Compound, Symmetry, System, Functional, Result
LiInSi2N4, I-42m, -, r²SCAN, average volume per atom 11 A^3/atom
LaBiHf2O7, Cc, -, HSE06, computed bandgap energy 5.0 eV
Heusler Co2MnSi, Fm-3m, (210) surface, r²SCAN, work function φ 4.2 eV
Mg₃Zr₄N₇, "R3, no. 146", -, r²SCAN, mass per unit volume 5.53 g/cm3; energy relative to competing phases 11 meV atom⁻¹; cohesive energy (E_coh) 6.04 eV per atom; total DOS at the Fermi energy 0.13 per eV per atom
LaAlN₂, "Pna2₁, no. 33", -, r²SCAN, formation enthalpy -1.5 eV per atom
Na₃TlF₆, "P31c, no. 159", gap: G0W0, G0W0@r2SCAN, "computed E_g^dir (G0W0, no excitonic effects) 7.53 eV"
PaOs3B, P-6m2, (10-11) surface, r2SCAN+rVV10, surface energy σ 2.3 J/m2
TiGe2, Cmcm, spin-orbit: if heavy, r²SCAN, "α²F-weighted log-average phonon energy from r2SCAN, including any correction for SOC 22.2 meV; product λ⟨ω²⟩ of EPC constant and mean square phonon frequency in r2SCAN, with any SOC correction 141 meV²"